Simulation summary

Mn2Fe2N (space group P4/mmm) by DFT (PBE) => ΔH<sub>f</sub> -0.08 eV/atom
layered perovskite K<sub>2</sub>ZnF<sub>4</sub> by DFT (r2SCAN) => ε<sub>inf</sub> 2.10, minimum optical vibrational frequency 108 cm^-1, maximum phonon frequency ω<sub>max</sub> at Γ (with NAC) 479 cm^-1, combined spectral width of the hyperbolic regions 218 cm^-1, lowest polar phonon frequency 120 cm^-1